Relaxed structures from a DFT study of the etch step (*N)SiF3 + HF(g) → *NH + SiF4(g) (HF breaking the last Si-N back bond, with a neighbouring group of the surface as the proton's relay; once the site has reacted with 2 HF) on amorphous Si3N4 with 4.3 NH2 and 4.3 NH per nm²

They can include metastable forms, forms that only their symmetry keeps from distorting, and reference structures, such as a clean host or a free molecule. Many lattices were held, and may come from another functional. Learned potentials proposed many of the starting structures, and made any amorphous part.

A slab (4 F, 29 H, 45 N and 31 Si atoms), relaxed in r2SCAN+rVV10 with the first 39 atoms held:
109
Lattice="10.7284 0 0 0.5929 10.8538 0 0 0 25" pbc="T T F"
H 2.188 4.547 6
H 5.754 2.33 6.18
H 10.494 4.261 6.169
H 3.997 7.335 6.398
H 6.981 8.052 6.418
H 3.483 2.948 6.589
H 6.258 10.457 6.727
H 5.228 4.859 6.786
Si 1.007 4.577 6.898
H 1.956 8.568 7.009
H 10.335 1.802 7.179
N 3.734 6.919 7.282
Si 5.192 1.868 7.478
N 3.711 2.662 7.536
N 8.811 6.255 7.483
H 2.967 10.382 7.474
N 5.474 0.144 7.553
H 8.732 0.884 7.606
H 11.187 8.916 7.608
N 0.959 6.191 7.706
Si 7.428 7.49 7.714
N 8.138 0.096 7.828
Si 4.791 5.75 7.882
Si 2.231 7.385 7.867
N 10.335 8.554 8.019
N 1.193 3.546 8.275
Si 10.277 6.88 8.401
N 3.258 10.443 8.433
Si 10.619 2.415 8.501
N 6.178 6.616 8.522
Si 6.697 0.455 8.707
N 6.376 2.136 8.839
Si 2.889 3.427 8.774
Si 9.291 9.658 8.783
Si 8.696 4.95 8.914
N 7.897 8.588 8.904
N 9.094 3.269 8.985
N 3.942 4.813 9.137
N 2.371 7.853 9.543
Si 2.253 0.796 9.623
N 0.534 1.151 9.583
Si 3.473 9.263 9.646
Si 7.523 3.04 9.781
N 7.245 4.736 9.85
N 9.802 5.941 9.774
N 3.099 2.249 10.013
N 4.954 8.617 10.028
Si 6.615 8.901 10.036
Si 6.409 6.195 10.214
N 9.621 10.559 10.294
N 7.054 10.529 10.358
Si 3.926 5.061 10.832
N 3.405 10.575 10.829
Si 10.5 0.276 10.912
Si 1.954 7.058 11.09
N 7.002 7.582 11.089
N 2.312 5.342 11.283
N 5.003 6.253 11.256
N 8.007 2.614 11.388
Si 10.026 5.748 11.441
Si 8.393 10.319 11.458
N 4.623 3.731 11.638
N 0.899 9.673 11.614
Si 3.566 2.431 11.68
N 11.085 7.061 11.683
Si 4.69 7.92 11.652
N 10.577 4.157 11.857
H 7.269 2.98 11.992
N 2.994 7.978 12.16
N 10.429 1.358 12.296
Si 9.505 2.856 12.283
N 8.892 8.846 12.296
Si 1.471 4.306 12.437
Si 10.558 8.542 12.371
Si 4.191 10.638 12.368
H 4.977 4.058 12.531
N 8.685 5.997 12.463
N 2.119 2.69 12.573
Si 7.87 7.477 12.552
N 5.196 9.278 12.62
H 7.081 1.249 12.739
N 4.422 1.264 12.666
N 7.509 0.356 12.928
Si 2.016 9.292 12.886
H 8.624 5.315 13.219
Si 1.183 1.393 13.266
H 8.391 0.531 13.41
N 2.757 10.758 13.368
H 5.608 9.207 13.544
N 8.89 3.289 13.842
N 0.722 8.705 13.864
H 7.364 10.603 13.882
N 1.546 5.102 13.957
H 2.232 5.841 14.043
N 7.017 7.472 14.027
Si 4.699 1.804 14.257
H 8.132 2.774 14.269
F 4.135 3.271 14.503
H 9.615 3.447 14.533
H 0.794 7.937 14.518
F 6.229 2.065 14.581
H 7.004 6.623 14.572
H 7.009 8.297 14.617
F 6.754 10.241 14.702
N 0.72 1.905 14.847
H 1.554 4.516 14.781
H 10.696 1.365 15.262
F 4.057 0.951 15.406
H 1.494 1.897 15.506

A slab (4 F, 29 H, 45 N and 31 Si atoms), relaxed in r2SCAN+rVV10 with the first 39 atoms held:
109
Lattice="10.7284 0 0 0.5929 10.8538 0 0 0 25" pbc="T T F"
H 2.188 4.547 6
H 5.754 2.33 6.18
H 10.494 4.261 6.169
H 3.997 7.335 6.398
H 6.981 8.052 6.418
H 3.483 2.948 6.589
H 6.258 10.457 6.727
H 5.228 4.859 6.786
Si 1.007 4.577 6.898
H 1.956 8.568 7.009
H 10.335 1.802 7.179
N 3.734 6.919 7.282
Si 5.192 1.868 7.478
N 3.711 2.662 7.536
N 8.811 6.255 7.483
H 2.967 10.382 7.474
N 5.474 0.144 7.553
H 8.732 0.884 7.606
H 11.187 8.916 7.608
N 0.959 6.191 7.706
Si 7.428 7.49 7.714
N 8.138 0.096 7.828
Si 4.791 5.75 7.882
Si 2.231 7.385 7.867
N 10.335 8.554 8.019
N 1.193 3.546 8.275
Si 10.277 6.88 8.401
N 3.258 10.443 8.433
Si 10.619 2.415 8.501
N 6.178 6.616 8.522
Si 6.697 0.455 8.707
N 6.376 2.136 8.839
Si 2.889 3.427 8.774
Si 9.291 9.658 8.783
Si 8.696 4.95 8.914
N 7.897 8.588 8.904
N 9.094 3.269 8.985
N 3.942 4.813 9.137
N 2.371 7.853 9.543
Si 2.262 0.801 9.629
N 0.535 1.15 9.579
Si 3.469 9.267 9.646
Si 7.522 3.035 9.781
N 9.799 5.939 9.776
N 7.254 4.732 9.865
N 3.098 2.253 10.017
N 4.955 8.621 10.031
Si 6.615 8.887 10.034
Si 6.414 6.191 10.218
N 7.052 10.521 10.349
N 9.626 10.569 10.297
Si 3.928 5.065 10.836
N 3.403 10.57 10.832
Si 10.512 0.292 10.918
Si 1.938 7.062 11.095
N 7.055 7.57 11.072
N 2.311 5.351 11.301
N 5.006 6.271 11.259
N 7.999 2.541 11.373
Si 10.015 5.757 11.446
Si 8.393 10.327 11.427
N 4.646 3.738 11.601
Si 4.647 7.928 11.642
N 0.894 9.686 11.621
Si 3.588 2.441 11.698
N 11.057 7.09 11.662
N 10.55 4.163 11.871
H 7.228 2.82 11.982
N 2.975 7.984 12.163
N 10.429 1.361 12.301
Si 9.486 2.845 12.289
Si 1.456 4.304 12.439
Si 10.556 8.563 12.384
N 8.875 8.918 12.362
Si 4.206 10.656 12.375
H 4.981 4.008 12.521
N 8.691 6.03 12.497
H 6.457 1.005 12.604
N 2.118 2.702 12.564
Si 7.869 7.508 12.558
N 5.209 9.262 12.613
N 4.433 1.271 12.658
N 7.271 0.43 12.879
Si 2.013 9.306 12.89
H 7.977 1.013 13.337
Si 1.198 1.408 13.276
H 8.702 5.406 13.302
N 2.764 10.761 13.375
H 5.425 9.087 13.587
H 7.492 10.646 13.59
N 8.83 3.178 13.846
N 0.726 8.697 13.87
N 1.472 5.123 13.956
N 7.022 7.542 14.045
H 7.885 2.987 14.152
F 4.441 3.299 14.236
H 2.364 5.546 14.189
Si 4.74 1.667 14.389
H 6.819 6.672 14.515
H 0.833 7.886 14.468
H 9.483 3.142 14.62
F 5.162 0.053 14.692
H 1.182 4.545 14.738
H 7.162 8.283 14.716
N 0.701 1.927 14.843
F 6.289 2.057 14.774
H 10.777 1.295 15.296
F 3.608 1.57 15.534
H 1.504 2.028 15.46

A slab (4 F, 29 H, 45 N and 31 Si atoms), relaxed in r2SCAN+rVV10 with the first 39 atoms held:
109
Lattice="10.7284 0 0 0.5929 10.8538 0 0 0 25" pbc="T T F"
H 2.188 4.547 6
H 5.754 2.33 6.18
H 10.494 4.261 6.169
H 3.997 7.335 6.398
H 6.981 8.052 6.418
H 3.483 2.948 6.589
H 6.258 10.457 6.727
H 5.228 4.859 6.786
Si 1.007 4.577 6.898
H 1.956 8.568 7.009
H 10.335 1.802 7.179
N 3.734 6.919 7.282
Si 5.192 1.868 7.478
N 3.711 2.662 7.536
N 8.811 6.255 7.483
H 2.967 10.382 7.474
N 5.474 0.144 7.553
H 8.732 0.884 7.606
H 11.187 8.916 7.608
N 0.959 6.191 7.706
Si 7.428 7.49 7.714
N 8.138 0.096 7.828
Si 4.791 5.75 7.882
Si 2.231 7.385 7.867
N 10.335 8.554 8.019
N 1.193 3.546 8.275
Si 10.277 6.88 8.401
N 3.258 10.443 8.433
Si 10.619 2.415 8.501
N 6.178 6.616 8.522
Si 6.697 0.455 8.707
N 6.376 2.136 8.839
Si 2.889 3.427 8.774
Si 9.291 9.658 8.783
Si 8.696 4.95 8.914
N 7.897 8.588 8.904
N 9.094 3.269 8.985
N 3.942 4.813 9.137
N 2.371 7.853 9.543
Si 2.262 0.8 9.63
N 0.536 1.149 9.577
Si 3.469 9.268 9.644
Si 7.522 3.035 9.779
N 9.799 5.939 9.776
N 7.255 4.732 9.867
N 3.097 2.254 10.017
N 4.955 8.617 10.02
Si 6.614 8.89 10.034
Si 6.414 6.192 10.218
N 7.054 10.522 10.349
N 9.627 10.567 10.298
Si 3.93 5.064 10.836
N 3.405 10.57 10.832
Si 10.514 0.29 10.916
Si 1.94 7.061 11.093
N 7.051 7.572 11.076
N 2.312 5.349 11.303
N 5.006 6.272 11.261
N 7.999 2.532 11.367
Si 10.018 5.755 11.444
Si 8.395 10.331 11.431
N 4.649 3.736 11.598
Si 4.647 7.933 11.633
N 0.898 9.685 11.62
Si 3.588 2.441 11.697
N 11.06 7.087 11.659
N 10.548 4.158 11.869
H 7.222 2.788 11.978
N 2.978 7.984 12.16
N 10.432 1.359 12.296
Si 9.484 2.838 12.286
Si 1.454 4.302 12.438
Si 10.562 8.561 12.38
N 8.883 8.918 12.364
Si 4.207 10.658 12.38
H 4.983 4.004 12.519
N 8.697 6.034 12.497
H 6.426 0.977 12.611
N 2.119 2.702 12.564
Si 7.875 7.513 12.553
N 5.207 9.267 12.6
N 4.431 1.274 12.66
N 7.257 0.424 12.885
Si 2.017 9.305 12.889
H 7.945 1.032 13.342
Si 1.197 1.407 13.274
H 8.699 5.418 13.306
N 2.762 10.763 13.375
H 5.526 9.094 13.546
H 7.496 10.635 13.601
N 8.823 3.141 13.843
N 0.731 8.689 13.867
N 1.464 5.122 13.956
N 7.019 7.599 14.038
H 7.861 3.029 14.131
F 4.443 3.31 14.231
H 2.361 5.528 14.199
Si 4.73 1.674 14.394
H 6.571 6.768 14.4
H 0.844 7.87 14.455
H 9.46 3.105 14.629
F 5.134 0.063 14.702
H 1.159 4.545 14.733
N 0.69 1.926 14.838
F 6.279 2.058 14.783
H 7.406 8.144 14.796
H 10.759 1.294 15.281
F 3.588 1.595 15.531
H 1.487 2.023 15.462

A slab (4 F, 29 H, 45 N and 31 Si atoms), relaxed in r2SCAN+rVV10 with the first 39 atoms held:
109
Lattice="10.7284 0 0 0.5929 10.8538 0 0 0 25" pbc="T T F"
H 2.188 4.547 6
H 5.754 2.33 6.18
H 10.494 4.261 6.169
H 3.997 7.335 6.398
H 6.981 8.052 6.418
H 3.483 2.948 6.589
H 6.258 10.457 6.727
H 5.228 4.859 6.786
Si 1.007 4.577 6.898
H 1.956 8.568 7.009
H 10.335 1.802 7.179
N 3.734 6.919 7.282
Si 5.192 1.868 7.478
N 3.711 2.662 7.536
N 8.811 6.255 7.483
H 2.967 10.382 7.474
N 5.474 0.144 7.553
H 8.732 0.884 7.606
H 11.187 8.916 7.608
N 0.959 6.191 7.706
Si 7.428 7.49 7.714
N 8.138 0.096 7.828
Si 4.791 5.75 7.882
Si 2.231 7.385 7.867
N 10.335 8.554 8.019
N 1.193 3.546 8.275
Si 10.277 6.88 8.401
N 3.258 10.443 8.433
Si 10.619 2.415 8.501
N 6.178 6.616 8.522
Si 6.697 0.455 8.707
N 6.376 2.136 8.839
Si 2.889 3.427 8.774
Si 9.291 9.658 8.783
Si 8.696 4.95 8.914
N 7.897 8.588 8.904
N 9.094 3.269 8.985
N 3.942 4.813 9.137
N 2.371 7.853 9.543
Si 2.232 0.781 9.622
N 0.516 1.137 9.575
Si 3.476 9.251 9.625
Si 7.541 3.023 9.797
N 9.807 5.936 9.776
N 7.258 4.721 9.871
N 3.074 2.236 9.998
N 4.963 8.611 10.014
Si 6.631 8.889 10.055
Si 6.427 6.183 10.213
N 9.594 10.57 10.332
N 7.032 10.542 10.379
Si 3.928 5.067 10.83
N 3.365 10.531 10.815
Si 10.494 0.284 10.928
Si 1.933 7.063 11.091
N 7.065 7.554 11.066
N 2.316 5.353 11.289
N 5.018 6.253 11.251
N 8.067 2.487 11.356
Si 10.039 5.742 11.446
Si 8.358 10.413 11.523
H 5.31 0.911 11.625
Si 3.595 2.427 11.644
N 4.617 3.732 11.589
Si 4.647 7.895 11.617
N 0.895 9.681 11.627
N 11.063 7.087 11.678
N 10.61 4.144 11.842
H 7.298 2.61 12.02
N 2.978 7.97 12.162
N 4.597 1.143 12.345
N 10.493 1.359 12.314
Si 9.537 2.838 12.283
Si 4.195 10.571 12.327
H 5.118 3.946 12.441
Si 1.505 4.289 12.438
Si 10.544 8.568 12.387
N 8.867 8.91 12.362
N 8.713 6.009 12.492
N 2.202 2.673 12.597
Si 7.885 7.489 12.552
N 5.223 9.213 12.571
Si 2.019 9.3 12.887
N 7.31 0.418 13.069
H 8.057 1.061 13.343
Si 1.251 1.392 13.287
H 8.693 5.353 13.274
F 6.23 2.816 13.426
N 2.826 10.751 13.372
H 5.479 9.048 13.535
N 8.952 3.244 13.847
H 8.004 10.522 13.754
N 0.73 8.72 13.874
N 1.559 5.096 13.953
N 7.017 7.506 14.032
Si 5.632 1.412 14.095
H 2.303 5.77 14.076
H 8.048 2.983 14.215
H 6.865 6.633 14.516
H 0.81 7.951 14.527
H 9.658 3.232 14.574
F 5.791 10.749 14.552
H 7.135 8.259 14.693
F 4.346 2.145 14.761
H 1.452 4.529 14.784
N 0.807 1.913 14.865
H 0.114 1.339 15.333
F 6.72 1.533 15.316
H 1.617 1.993 15.475

A slab (4 F, 29 H, 45 N and 31 Si atoms), relaxed in r2SCAN+rVV10 with the first 39 atoms held:
109
Lattice="10.7284 0 0 0.5929 10.8538 0 0 0 25" pbc="T T F"
H 2.188 4.547 6
H 5.754 2.33 6.18
H 10.494 4.261 6.169
H 3.997 7.335 6.398
H 6.981 8.052 6.418
H 3.483 2.948 6.589
H 6.258 10.457 6.727
H 5.228 4.859 6.786
Si 1.007 4.577 6.898
H 1.956 8.568 7.009
H 10.335 1.802 7.179
N 3.734 6.919 7.282
Si 5.192 1.868 7.478
N 3.711 2.662 7.536
N 8.811 6.255 7.483
H 2.967 10.382 7.474
N 5.474 0.144 7.553
H 8.732 0.884 7.606
H 11.187 8.916 7.608
N 0.959 6.191 7.706
Si 7.428 7.49 7.714
N 8.138 0.096 7.828
Si 4.791 5.75 7.882
Si 2.231 7.385 7.867
N 10.335 8.554 8.019
N 1.193 3.546 8.275
Si 10.277 6.88 8.401
N 3.258 10.443 8.433
Si 10.619 2.415 8.501
N 6.178 6.616 8.522
Si 6.697 0.455 8.707
N 6.376 2.136 8.839
Si 2.889 3.427 8.774
Si 9.291 9.658 8.783
Si 8.696 4.95 8.914
N 7.897 8.588 8.904
N 9.094 3.269 8.985
N 3.942 4.813 9.137
N 2.371 7.853 9.543
Si 2.237 0.787 9.626
N 0.518 1.137 9.575
Si 3.465 9.256 9.632
Si 7.531 3.029 9.793
N 9.806 5.943 9.777
N 7.257 4.731 9.866
N 3.057 2.255 10.014
N 4.958 8.626 10.023
Si 6.624 8.903 10.039
Si 6.421 6.187 10.211
N 9.628 10.523 10.314
N 7.059 10.529 10.367
Si 3.943 5.055 10.838
N 3.338 10.525 10.823
Si 10.506 0.27 10.92
Si 1.959 7.054 11.094
N 7.02 7.575 11.086
N 8.091 2.501 11.316
N 2.329 5.34 11.296
N 5.017 6.256 11.261
Si 10.046 5.738 11.441
Si 8.4 10.347 11.49
N 4.638 3.721 11.614
Si 4.68 7.92 11.629
N 0.902 9.673 11.646
Si 3.586 2.425 11.669
N 11.094 7.06 11.694
N 10.603 4.142 11.845
H 7.413 2.095 11.966
H 5.414 1.1 12.06
N 3.001 7.971 12.17
N 10.479 1.35 12.306
Si 9.528 2.832 12.254
N 8.902 8.852 12.346
Si 4.193 10.618 12.328
N 4.475 1.198 12.445
Si 1.497 4.291 12.443
Si 10.571 8.539 12.394
H 5.143 3.95 12.461
N 8.716 6.002 12.479
Si 7.894 7.477 12.534
N 2.177 2.688 12.626
N 5.217 9.262 12.611
N 7.429 0.461 12.904
Si 2.035 9.299 12.894
H 8.612 5.292 13.205
Si 1.223 1.389 13.286
N 2.812 10.759 13.392
H 8.277 0.589 13.456
H 5.573 9.068 13.542
H 7.414 10.726 13.472
N 8.875 3.267 13.799
N 0.754 8.693 13.887
N 1.564 5.098 13.962
H 2.208 5.872 14.048
N 7.013 7.571 14.026
H 8.02 2.827 14.106
H 6.549 6.724 14.334
F 5.884 2.802 14.469
H 0.85 7.902 14.512
H 9.549 3.312 14.554
H 1.533 4.539 14.803
H 7.549 7.944 14.801
N 0.679 1.863 14.856
F 5.354 0.307 15.119
H 10.622 1.317 15.193
Si 5.08 1.823 15.388
F 3.558 2.165 15.37
H 1.399 1.846 15.567
F 5.589 2.094 16.849

A slab (4 F, 29 H, 45 N and 31 Si atoms), relaxed in r2SCAN+rVV10 with the first 39 atoms held:
109
Lattice="10.7284 0 0 0.5929 10.8538 0 0 0 25" pbc="T T F"
H 2.188 4.547 6
H 5.754 2.33 6.18
H 10.494 4.261 6.169
H 3.997 7.335 6.398
H 6.981 8.052 6.418
H 3.483 2.948 6.589
H 6.258 10.457 6.727
H 5.228 4.859 6.786
Si 1.007 4.577 6.898
H 1.956 8.568 7.009
H 10.335 1.802 7.179
N 3.734 6.919 7.282
Si 5.192 1.868 7.478
N 3.711 2.662 7.536
N 8.811 6.255 7.483
H 2.967 10.382 7.474
N 5.474 0.144 7.553
H 8.732 0.884 7.606
H 11.187 8.916 7.608
N 0.959 6.191 7.706
Si 7.428 7.49 7.714
N 8.138 0.096 7.828
Si 4.791 5.75 7.882
Si 2.231 7.385 7.867
N 10.335 8.554 8.019
N 1.193 3.546 8.275
Si 10.277 6.88 8.401
N 3.258 10.443 8.433
Si 10.619 2.415 8.501
N 6.178 6.616 8.522
Si 6.697 0.455 8.707
N 6.376 2.136 8.839
Si 2.889 3.427 8.774
Si 9.291 9.658 8.783
Si 8.696 4.95 8.914
N 7.897 8.588 8.904
N 9.094 3.269 8.985
N 3.942 4.813 9.137
N 2.371 7.853 9.543
Si 2.23 0.782 9.623
N 0.514 1.128 9.561
Si 3.467 9.253 9.627
Si 7.532 3.032 9.784
N 9.81 5.937 9.779
N 7.256 4.733 9.868
N 3.048 2.254 10.008
N 4.963 8.625 10.016
Si 6.627 8.915 10.046
Si 6.424 6.195 10.213
N 9.621 10.525 10.321
N 7.062 10.548 10.368
Si 3.942 5.061 10.835
N 3.326 10.515 10.817
Si 10.507 0.261 10.915
Si 1.957 7.057 11.094
N 7.025 7.585 11.091
N 8.059 2.504 11.334
N 2.329 5.341 11.297
N 5.02 6.259 11.26
Si 10.049 5.733 11.448
Si 8.398 10.375 11.526
H 5.291 0.955 11.638
N 4.645 3.728 11.611
Si 4.679 7.92 11.628
Si 3.593 2.426 11.65
N 11.094 7.059 11.701
N 0.909 9.673 11.65
N 10.604 4.139 11.871
H 7.301 2.577 12.008
N 3.001 7.97 12.166
N 4.534 1.167 12.307
N 10.516 1.361 12.274
Si 9.535 2.806 12.263
Si 4.196 10.612 12.314
Si 10.582 8.542 12.404
N 8.919 8.865 12.364
H 5.078 3.973 12.493
Si 1.508 4.292 12.455
N 8.718 6.011 12.482
Si 7.905 7.494 12.536
N 2.215 2.693 12.646
N 5.202 9.254 12.608
Si 2.047 9.304 12.895
N 7.469 0.375 12.975
H 6.652 0.969 13.018
H 8.566 5.294 13.191
Si 1.235 1.394 13.277
N 2.831 10.771 13.387
H 5.694 9.114 13.483
N 8.869 3.237 13.805
H 8.081 10.608 13.772
N 0.773 8.696 13.894
N 1.587 5.098 13.973
H 2.189 5.906 14.044
N 7.027 7.596 14.03
H 8.251 2.536 14.197
H 6.518 6.769 14.322
F 5.854 2.854 14.519
H 9.583 3.456 14.492
H 0.874 7.91 14.522
N 0.688 1.863 14.845
H 1.594 4.541 14.815
H 7.584 7.92 14.812
F 5.386 0.406 15.219
H 10.588 1.364 15.151
Si 5.121 1.912 15.53
H 1.39 1.791 15.57
F 3.594 2.227 15.554
F 5.704 2.212 16.953

A slab (4 F, 29 H, 45 N and 31 Si atoms), relaxed in r2SCAN+rVV10 with the first 39 atoms held:
109
Lattice="10.7284 0 0 0.5929 10.8538 0 0 0 25" pbc="T T F"
H 2.188 4.547 6
H 5.754 2.33 6.18
H 10.494 4.261 6.169
H 3.997 7.335 6.398
H 6.981 8.052 6.418
H 3.483 2.948 6.589
H 6.258 10.457 6.727
H 5.228 4.859 6.786
Si 1.007 4.577 6.898
H 1.956 8.568 7.009
H 10.335 1.802 7.179
N 3.734 6.919 7.282
Si 5.192 1.868 7.478
N 3.711 2.662 7.536
N 8.811 6.255 7.483
H 2.967 10.382 7.474
N 5.474 0.144 7.553
H 8.732 0.884 7.606
H 11.187 8.916 7.608
N 0.959 6.191 7.706
Si 7.428 7.49 7.714
N 8.138 0.096 7.828
Si 4.791 5.75 7.882
Si 2.231 7.385 7.867
N 10.335 8.554 8.019
N 1.193 3.546 8.275
Si 10.277 6.88 8.401
N 3.258 10.443 8.433
Si 10.619 2.415 8.501
N 6.178 6.616 8.522
Si 6.697 0.455 8.707
N 6.376 2.136 8.839
Si 2.889 3.427 8.774
Si 9.291 9.658 8.783
Si 8.696 4.95 8.914
N 7.897 8.588 8.904
N 9.094 3.269 8.985
N 3.942 4.813 9.137
N 2.371 7.853 9.543
Si 2.234 0.796 9.609
N 0.523 1.146 9.574
Si 3.456 9.26 9.642
Si 7.525 3.036 9.787
N 9.799 5.947 9.776
N 7.249 4.74 9.858
N 3.084 2.245 10.008
N 4.957 8.643 10.013
Si 6.617 8.928 10.016
Si 6.407 6.196 10.218
N 9.629 10.552 10.293
N 7.063 10.542 10.353
Si 3.926 5.045 10.836
N 3.346 10.562 10.816
Si 10.504 0.269 10.922
Si 1.976 7.068 11.102
N 6.911 7.634 11.145
N 2.322 5.347 11.294
N 5.002 6.237 11.251
N 8.016 2.574 11.378
Si 10.037 5.745 11.441
Si 8.403 10.359 11.478
N 4.622 3.711 11.637
Si 4.749 7.917 11.627
N 0.905 9.67 11.64
Si 3.56 2.417 11.667
N 11.103 7.054 11.692
N 10.586 4.157 11.865
H 7.254 2.854 11.999
N 3.032 8.01 12.148
N 10.455 1.365 12.287
Si 9.51 2.843 12.283
N 8.909 8.841 12.269
Si 4.116 10.611 12.337
N 8.667 6.001 12.431
Si 10.567 8.535 12.374
H 5.051 4.007 12.506
Si 1.484 4.31 12.452
N 4.415 1.192 12.553
N 2.143 2.696 12.594
Si 7.894 7.498 12.558
N 5.122 9.249 12.745
N 7.418 0.268 12.949
Si 2.01 9.279 12.925
H 6.078 9.572 12.885
H 7.241 1.254 12.96
H 8.603 5.333 13.201
Si 1.184 1.406 13.279
N 2.749 10.759 13.395
H 8.568 10.832 13.742
N 8.9 3.303 13.834
N 0.714 8.682 13.88
N 1.591 5.098 13.97
Si 4.852 1.544 14.139
H 2.205 5.896 14.065
N 7.166 7.559 14.09
F 6.025 2.621 14.152
H 4.619 8.646 14.204
H 8.147 2.794 14.276
H 6.541 6.842 14.429
H 9.631 3.47 14.517
H 0.785 7.929 14.551
H 6.99 8.425 14.575
N 0.704 1.919 14.85
H 1.574 4.541 14.812
F 5.333 0.289 14.955
F 3.749 2.22 15.045
F 4.256 8.233 15.005
H 10.662 1.396 15.25
H 1.466 1.924 15.519

A slab (4 F, 29 H, 45 N and 31 Si atoms), relaxed in r2SCAN+rVV10 with the first 39 atoms held:
109
Lattice="10.7284 0 0 0.5929 10.8538 0 0 0 25" pbc="T T F"
H 2.188 4.547 6
H 5.754 2.33 6.18
H 10.494 4.261 6.169
H 3.997 7.335 6.398
H 6.981 8.052 6.418
H 3.483 2.948 6.589
H 6.258 10.457 6.727
H 5.228 4.859 6.786
Si 1.007 4.577 6.898
H 1.956 8.568 7.009
H 10.335 1.802 7.179
N 3.734 6.919 7.282
Si 5.192 1.868 7.478
N 3.711 2.662 7.536
N 8.811 6.255 7.483
H 2.967 10.382 7.474
N 5.474 0.144 7.553
H 8.732 0.884 7.606
H 11.187 8.916 7.608
N 0.959 6.191 7.706
Si 7.428 7.49 7.714
N 8.138 0.096 7.828
Si 4.791 5.75 7.882
Si 2.231 7.385 7.867
N 10.335 8.554 8.019
N 1.193 3.546 8.275
Si 10.277 6.88 8.401
N 3.258 10.443 8.433
Si 10.619 2.415 8.501
N 6.178 6.616 8.522
Si 6.697 0.455 8.707
N 6.376 2.136 8.839
Si 2.889 3.427 8.774
Si 9.291 9.658 8.783
Si 8.696 4.95 8.914
N 7.897 8.588 8.904
N 9.094 3.269 8.985
N 3.942 4.813 9.137
N 2.371 7.853 9.543
Si 2.252 0.795 9.623
N 0.533 1.15 9.582
Si 3.473 9.263 9.646
Si 7.523 3.04 9.781
N 7.245 4.735 9.849
N 9.802 5.942 9.774
N 3.097 2.249 10.013
N 4.954 8.618 10.028
Si 6.616 8.901 10.037
Si 6.409 6.194 10.214
N 9.621 10.556 10.294
N 7.054 10.529 10.359
Si 3.926 5.06 10.832
N 3.403 10.575 10.829
Si 10.501 0.274 10.912
Si 1.954 7.056 11.09
N 7.001 7.581 11.088
N 2.312 5.34 11.283
N 5.004 6.252 11.258
N 8.007 2.612 11.388
Si 10.027 5.745 11.44
Si 8.394 10.317 11.459
N 4.624 3.729 11.635
N 0.9 9.669 11.613
Si 3.565 2.43 11.679
N 11.086 7.058 11.688
Si 4.69 7.919 11.652
N 10.579 4.154 11.852
H 7.269 2.982 11.991
N 2.994 7.977 12.161
N 10.43 1.356 12.296
Si 9.506 2.854 12.281
N 8.891 8.842 12.297
Si 1.471 4.304 12.437
Si 10.558 8.54 12.371
Si 4.191 10.637 12.367
H 4.986 4.053 12.525
N 8.683 5.992 12.459
N 2.121 2.689 12.576
Si 7.87 7.473 12.551
N 5.195 9.277 12.621
N 4.423 1.262 12.661
H 7.108 1.253 12.748
N 7.519 0.351 12.932
Si 2.016 9.292 12.886
H 8.627 5.315 13.22
Si 1.183 1.391 13.267
H 8.404 0.506 13.415
N 2.758 10.758 13.368
H 5.611 9.204 13.543
N 8.893 3.288 13.841
N 0.72 8.711 13.864
H 7.371 10.593 13.898
N 1.543 5.095 13.96
H 2.197 5.862 14.044
N 7.015 7.467 14.023
Si 4.701 1.805 14.25
H 8.141 2.769 14.272
F 4.146 3.274 14.5
H 9.621 3.449 14.529
H 6.952 6.609 14.549
H 0.784 7.956 14.535
F 6.233 2.059 14.571
H 7.01 8.286 14.621
F 6.775 10.225 14.715
N 0.722 1.901 14.85
H 1.576 4.508 14.782
H 10.698 1.362 15.263
F 4.06 0.95 15.396
H 1.496 1.891 15.508
